monoclinic HfO₂ (space group P2₁/c), point defect Rh_Hf, charge +1, spin 1, about C1 symmetry, nucleus: O with 1 Rh at 2.14 Å and 3 Hf at 2.17 to 2.37 Å, 2.14 Å from the atom with the most spin
functional: DFT-HSE06
¹⁷O principal hyperfine coupling constant (smallest in magnitude): 0.09 MHz
intermediate-magnitude principal value of the ¹⁷O hyperfine tensor: 0.98 MHz
¹⁷O principal hyperfine coupling constant (largest in magnitude): -10.0 MHz
core spin-polarisation contribution to A_iso(¹⁷O): 1.99 MHz

ZrHfO₄ (space group Pc), point defect Pt_Hf, polar orthorhombic phase, Hf and Zr in alternate (001) planes, charge -1, spin 1/2, about C1 symmetry, nucleus: O with 1 Hf at 2.03 Å and 2 Zr at 2.03 to 2.13 Å, 2.81 Å from the atom with the most spin
functional: DFT-HSE06
¹⁷O principal hyperfine coupling constant (smallest in magnitude): -12.1 MHz
intermediate-magnitude principal value of the ¹⁷O hyperfine tensor: -12.1 MHz
¹⁷O principal hyperfine coupling constant (largest in magnitude): -20.5 MHz
core spin-polarisation contribution to A_iso(¹⁷O): 1.87 MHz

β-Ga₂O₃ (space group C2/m), Be_Ga–Zr_Ga center, charge +1, spin 1/2, on the Ga site with 4 O at a mean 1.84 Å and the Ga site with 6 O at a mean 2.00 Å, about C1 symmetry, nucleus: O with 1 Be at 1.60 Å and 2 Ga at 1.83 to 1.94 Å, 2.66 Å from the atom with the most spin
functional: DFT-HSE06
¹⁷O principal hyperfine coupling constant (smallest in magnitude): 1.01 MHz
intermediate-magnitude principal value of the ¹⁷O hyperfine tensor: 1.20 MHz
¹⁷O principal hyperfine coupling constant (largest in magnitude): -12.0 MHz
core spin-polarisation contribution to A_iso(¹⁷O): 3.43 MHz

monoclinic ZrO₂, point defect Ru_Zr, charge 0, spin 1, about C1 symmetry, nucleus: O with 1 Ru at 2.06 Å and 3 Zr at 2.18 to 2.31 Å, 2.06 Å from the atom with the most spin
functional: DFT-HSE06
¹⁷O principal hyperfine coupling constant (smallest in magnitude): 1.41 MHz
intermediate-magnitude principal value of the ¹⁷O hyperfine tensor: -8.22 MHz
¹⁷O principal hyperfine coupling constant (largest in magnitude): -10.1 MHz
core spin-polarisation contribution to A_iso(¹⁷O): 4.02 MHz

alpha-Al2O3 (space group R-3c), F on O's site next to Mg on Al's site, charge -1, spin 1/2, about C1 symmetry, nucleus: O with 4 Al at 1.82 to 2.04 Å, 2.04 Å from the atom with the most spin
functional: DFT-HSE06
remark: this charge is never the stable one
¹⁷O principal hyperfine coupling constant (smallest in magnitude): -155 MHz
intermediate-magnitude principal value of the ¹⁷O hyperfine tensor: -155 MHz
¹⁷O principal hyperfine coupling constant (largest in magnitude): -184 MHz
core spin-polarisation contribution to A_iso(¹⁷O): 5.01 MHz

low quartz (SiO₂), Zr_Si–Cuᵢ center, charge 0, spin 1/2, about C1 symmetry, nucleus: O with 2 Si at 1.63 to 1.64 Å and 1 Cu at 2.13 Å, 2.13 Å from the atom with the most spin
functional: DFT-HSE06
remark: this charge is never the stable one
¹⁷O principal hyperfine coupling constant (smallest in magnitude): -25.3 MHz
intermediate-magnitude principal value of the ¹⁷O hyperfine tensor: -25.4 MHz
¹⁷O principal hyperfine coupling constant (largest in magnitude): -31.7 MHz
core spin-polarisation contribution to A_iso(¹⁷O): 1.03 MHz

zircon-type HfSiO₄, point defect La_Hf, charge +1, spin 1, about C1 symmetry, nucleus: O with 1 Si at 1.60 Å, 1 Hf at 2.12 Å and 1 La at 2.44 Å, 2.41 Å from the atom with the most spin
functional: DFT-HSE06
remark: the defect's images may have set the spin's place
¹⁷O principal hyperfine coupling constant (smallest in magnitude): 5.34 MHz
intermediate-magnitude principal value of the ¹⁷O hyperfine tensor: 5.51 MHz
¹⁷O principal hyperfine coupling constant (largest in magnitude): -19.1 MHz
core spin-polarisation contribution to A_iso(¹⁷O): 6.87 MHz

hexagonal BN, Al_B–O_N center, at the measured lattice, charge 0, spin 1/2, about Cs symmetry, nucleus: O with 2 B at 1.43 Å and 1 Al at 1.88 Å, part of the defect, 3.26 Å from the atom with the most spin
functional: DFT-HSE06
¹⁷O principal hyperfine coupling constant (smallest in magnitude): -49.4 MHz
intermediate-magnitude principal value of the ¹⁷O hyperfine tensor: -49.7 MHz
¹⁷O principal hyperfine coupling constant (largest in magnitude): -70.1 MHz
core spin-polarisation contribution to A_iso(¹⁷O): 4.48 MHz

C-type Y₂O₃, point defect Hf_Y, charge 0, spin 1/2, on the Y site with 6 O at a mean 2.28 Å, about C1 symmetry, nucleus: O with 4 Y at 2.21 to 2.29 Å, 4.47 Å from the atom with the most spin
functional: DFT-HSE06
¹⁷O principal hyperfine coupling constant (smallest in magnitude): -10.9 MHz
intermediate-magnitude principal value of the ¹⁷O hyperfine tensor: -11.3 MHz
¹⁷O principal hyperfine coupling constant (largest in magnitude): -21.8 MHz
core spin-polarisation contribution to A_iso(¹⁷O): 2.23 MHz

ZnO, point defect Pd_Zn, charge +2, spin 1, about C3v symmetry, nucleus: O with 1 Pd at 2.01 Å and 3 Zn at 2.05 Å, 2.01 Å from the atom with the most spin
functional: DFT-HSE06
¹⁷O principal hyperfine coupling constant (smallest in magnitude): 2.57 MHz
intermediate-magnitude principal value of the ¹⁷O hyperfine tensor: -4.78 MHz
¹⁷O principal hyperfine coupling constant (largest in magnitude): -4.78 MHz
core spin-polarisation contribution to A_iso(¹⁷O): 0.18 MHz

ZnGaInO₄ (space group P2/m), point defect Re_Ga, Ga and Zn ordered in rows, charge +2, spin 1, about Cs symmetry, nucleus: O with 1 Re at 1.81 Å and 2 Zn at 2.08 Å, 1.81 Å from the atom with the most spin
functional: DFT-HSE06
¹⁷O principal hyperfine coupling constant (smallest in magnitude): 6.63 MHz
intermediate-magnitude principal value of the ¹⁷O hyperfine tensor: 7.06 MHz
¹⁷O principal hyperfine coupling constant (largest in magnitude): -25.0 MHz
core spin-polarisation contribution to A_iso(¹⁷O): 5.82 MHz

hexagonal La₂O₃ (space group P3̄m1), point defect Fe_La, charge +3, spin 2, about C1 symmetry, nucleus: O with 1 Fe at 1.73 Å and 3 La at 2.65 to 2.79 Å, 1.73 Å from the atom with the most spin
functional: DFT-HSE06
remark: this charge is never the stable one; a lower, rearranged state exists
¹⁷O principal hyperfine coupling constant (smallest in magnitude): -2.42 MHz
intermediate-magnitude principal value of the ¹⁷O hyperfine tensor: -8.07 MHz
¹⁷O principal hyperfine coupling constant (largest in magnitude): -20.8 MHz
core spin-polarisation contribution to A_iso(¹⁷O): 5.40 MHz

MgO (space group Fm-3m), Li on Mg's site next to Sc on Mg's site, charge +1, spin 1/2, about Cs symmetry, nucleus: O with 5 Mg at 2.06 to 2.11 Å and 1 Li at 2.07 Å, 2.99 Å from the atom with the most spin, mean of 2 alike
functional: DFT-HSE06
remark: HSE06, which gave the structure, may spread the hole too far
¹⁷O principal hyperfine coupling constant (smallest in magnitude): 4.96 MHz
intermediate-magnitude principal value of the ¹⁷O hyperfine tensor: 4.97 MHz
¹⁷O principal hyperfine coupling constant (largest in magnitude): -23.8 MHz
core spin-polarisation contribution to A_iso(¹⁷O): 8.00 MHz

bixbyite In₂O₃ (space group Ia3̄), N_O–Zn_In center, charge -1, spin 1/2, on the In site with 6 O at a mean 2.19 Å, about C1 symmetry, nucleus: O with 3 In at 2.13 to 2.22 Å and 1 Zn at 2.20 Å, 2.92 Å from the atom with the most spin
functional: DFT-HSE06
¹⁷O principal hyperfine coupling constant (smallest in magnitude): -3.15 MHz
intermediate-magnitude principal value of the ¹⁷O hyperfine tensor: -3.76 MHz
¹⁷O principal hyperfine coupling constant (largest in magnitude): -16.0 MHz
core spin-polarisation contribution to A_iso(¹⁷O): 3.02 MHz

rutile (TiO₂), point defect Mn_Ti, charge +1, spin 2, about C1 symmetry, nucleus: O with 1 Mn at 1.86 Å and 2 Ti at 1.95 to 1.96 Å, 1.86 Å from the atom with the most spin
functional: DFT-HSE06
remark: a lower, rearranged state exists
¹⁷O principal hyperfine coupling constant (smallest in magnitude): 0.27 MHz
intermediate-magnitude principal value of the ¹⁷O hyperfine tensor: 1.76 MHz
¹⁷O principal hyperfine coupling constant (largest in magnitude): 7.83 MHz
core spin-polarisation contribution to A_iso(¹⁷O): -0.28 MHz

cassiterite (SnO₂), point defect Hg_Sn, charge 0, spin 1, about D2h symmetry, nucleus: O with 2 Sn at 2.04 to 2.05 Å and 1 Hg at 2.17 Å, 2.17 Å from the atom with the most spin, mean of 4 alike
functional: DFT-HSE06
¹⁷O principal hyperfine coupling constant (smallest in magnitude): -8.39 MHz
intermediate-magnitude principal value of the ¹⁷O hyperfine tensor: -8.98 MHz
¹⁷O principal hyperfine coupling constant (largest in magnitude): -70.6 MHz
core spin-polarisation contribution to A_iso(¹⁷O): 17.3 MHz

argutite (GeO₂), point defect W_Ge, charge +1, spin 1/2, about D2h symmetry, nucleus: O with 2 Ge at 1.89 to 1.94 Å and 1 W at 1.94 Å, 1.94 Å from the atom with the most spin, mean of 4 alike
functional: DFT-HSE06
¹⁷O principal hyperfine coupling constant (smallest in magnitude): -1.20 MHz
intermediate-magnitude principal value of the ¹⁷O hyperfine tensor: 5.85 MHz
¹⁷O principal hyperfine coupling constant (largest in magnitude): 9.07 MHz
core spin-polarisation contribution to A_iso(¹⁷O): -1.25 MHz